Computed values

crystal; symmetry; system; functional; remark; result
gas-phase dissociative ionization e⁻ + Sc(MeCp)3 → Sc(MeCp)2 + MeCp⁺ + 2 e⁻; -; -; r2SCAN-D4//ωB97X-D3(BJ); "not checked against measurements; a ground state's spin is unsure"; thermochemical threshold at 0 K 10.72 eV
hydroxylated monoclinic ZrO2(-111), with 2.3 terminal OH, 2.3 bridging OH and 2.3 H2O per nm²; -; reaction O-H* + GaMe3 → O-GaMe2* + CH4 (first ligand exchange), 1.33 nm² cell; transition-state theory on HSE06-D3(BJ)//r2SCAN+rVV10; "r2SCAN+rVV10 missed its lab check on barriers; other bonds change too"; "log10 k (s⁻¹) for barrier crossing from the adsorbed state, 100 °C 3.9; log10 k (s⁻¹) for barrier crossing from the adsorbed state, 200 °C 5.8; log10 k (s⁻¹) for barrier crossing from the adsorbed state, 300 °C 7.0; log10 k (s⁻¹) for barrier crossing from the adsorbed state, 400 °C 7.9"
4H-SiC; -; Ti at an interstitial site (Ti(i)), 4H polytype, charge 0, spin 1, about Cs symmetry, nucleus: Si with 4 C at 1.87 to 1.98 Å and 1 Ti at 2.40 Å, 2.4 Å from the atom with the most spin; HSE06 hybrid DFT; "the ground state is unsure; the isotropic part lacks core polarization"; "²⁹Si isotropic hf coupling (Axx + Ayy + Azz)/3 15.6 MHz; ²⁹Si dipolar hyperfine coupling T (A∥ = a_iso + 2T) -1.00 MHz"
S adatom defect in free-standing monolayer MoTe2 (2H phase); -; -; r2SCAN+rVV10; not checked against measurements; neutral formation energy referenced to α-S 0.95 eV
reactant complex of the gas-phase reaction Hf(CH3O)3Cp + Si(NH2)4 → Hf(NHSi(NH2)3)(CH3O)2Cp + CH3OH; -; "singlet; second reactant: a molecular model of an amino group; surface modeled: silicon nitride"; PBE0-D3(BJ)//ωB97X-D3(BJ); not checked against measurements; 298 K enthalpy referenced to the isolated reactants -47.0 kJ mol⁻¹
reaction of adsorbed Co(CH2CHCH2)(CO)3 with adsorbed H to form adsorbed Co(CO)3 and adsorbed CH3CHCH2 on the Si-terminated (111) facet of CoSi2; -; -; harmonic transition-state theory on optB88-vdW//rev-vdW-DF2; "the same calculation in rev-vdW-DF2 missed its lab check on barriers; an adsorbed state has a lower form, perhaps behind a barrier; the path may rise further; a lower path, on which other bonds change too, may exist; only an estimate, as no saddle converged"; "log10 of the forward rate coefficient in s⁻¹ per surface site at 200 °C, for unit coverages of the reactants 2.9; log10 of the forward rate coefficient in s⁻¹ per surface site at 300 °C, for unit coverages of the reactants 4.6; log10 of the forward rate coefficient in s⁻¹ per surface site at 400 °C, for unit coverages of the reactants 5.8"
In-Ga-Zn oxide (amorphous, 1:1:2 metal atomic ratio); -; "O atom (bonded to 2 Ga and 2 Zn; 3.11 Å from the defect) at interstitial H (charge -1; as a hydroxyl; nearest metals Zn at 2.4 Å, Ga at 2.6 Å, Ga at 2.7 Å, Zn at 3.0 Å and Ga at 3.0 Å)"; r2SCAN meta-GGA; "not checked against measurements; a learned potential made the glass; metals trap two of the electrons, and in HSE06 such forms are almost never as stable as charge +1; without the cell's charged background, about 0.2 eV higher per unit of positive charge; with the core hole its sign may differ"; "initial-state ΔBE(O 1s) vs. the O mean in the defect-free film 1.22 eV; O 1s binding energy shift in the initial-state approximation, relative to the same atom without the defect -0.01 eV"
AlH2Cl/Ru(0001) adsorption system; -; -; r2SCAN+rVV10//rev-vdW-DF2; the same calculation in rev-vdW-DF2 missed its lab check; "adsorption energy E_ads (negative = bound) -4.09 eV; formation energy, ΔE_form, using solid Al, HCl gas and H2 gas as references -4.19 eV"
amorphous In-Zn oxide (In:Zn = 1:1); -; "O atom (neighbours Zn at 1.96 Å (which has 4 O), In at 2.08 Å (6 O), In at 2.17 Å (5 O), Zn at 2.31 Å (5 O); 2.68 Å from the defect) at an O vacancy (charge 0; the missing O was bonded to 2 In and 1 Zn; nearest metals In at 1.7 Å, Zn at 1.7 Å, In at 1.8 Å, Zn at 3.4 Å and Zn at 3.5 Å)"; r2SCAN meta-GGA; "such values missed their lab check; a learned potential made the glass; the sign means little, as η is near 1"; "¹⁷O C_Q -2.95 MHz; electric field gradient asymmetry parameter 0.90"
wurtzite GaN; P63mc; Ca migration by the vacancy mechanism, path: the lowest for long-range travel within one plane, on Ga's site, paired with a vacancy of Ga, charge -4; DFT (PBEsol); "the pair may not be bound; not checked against measurements"; migration energy barrier 2.01 eV
non-crystalline Ga-Zn oxide of metal composition Ga:Zn = 5:1; -; O atom (bonded to 3 Ga at 1.84 to 1.95 Å), defect-free, quenched sample 2; HSE06 on r2SCAN geometries; "such values missed their lab check; a learned potential made the glass"; ¹⁷O C_Q 4.53 MHz
SrTiO3 glass; -; reaction Ti-O + H2O → Ti-OH + H-O of one molecule with one Ti-O bond, at one 1.8 Å bond picked for a low transition state, with the attacked Ti bonded to 5 O, and the leaving O to 1 Ti and 3 Sr at angles of 100°, 100° and 106° to the bond; PBE0-D3(BJ) on r2SCAN+rVV10 geometries; a learned potential made the glass; "calculated Γ-point band gap of the cell before the molecule is introduced 5.65 eV; calculated Γ–Γ gap of the periodic cell at the reactant-complex geometry 5.60 eV"